| crystal | method | remark | single-path hopping rate in the most favourable direction at 400 °C [s⁻¹] |
|---|---|---|---|
| a single Mn adatom on Ru(0001) | transition-state theory on RPBE with r2SCAN+rVV10's prefactor | the same calculation in r2SCAN+rVV10 missed its lab check on barriers; only a scale, as the barrier is under 3 kT | 1.5e+11 |